Calculated properties

HISS run on substitutional As on the Ga site near the interface of Al₂O₃ on cation-terminated In₀.₅Ga₀.₅As(001), 0.6 Å into the In0.5Ga0.5As from interface 1, the upper cation-terminated (001) face of In0.5Ga0.5As against Al2O3, at a site bonded to 2 As + 2 O (remark: one site in one model; not converged with the cell's size; the same calculation in HSE06 missed its lab check) finished: defect transition level (+2/0) above E_V of In₀.₅Ga₀.₅As = 0.58 eV